Computed values

Ag₃AuIn₈ [P422, no. 89] by BEEF-vdW → density of states within about 0.4 eV of the Fermi level 0.366 states/eV per atom
SnSi4 [I-4m2] by r²SCAN → volume 22.7 Å³/atom
Na₂BePbP₂ [P3m1, no. 156] by SevenNet-l3i5 (machine-learned potential) → formation energy -0.28 eV/atom
Be₂SnPbPAs₃ [P1, no. 1] by HSE → volume 21.9 Å³/atom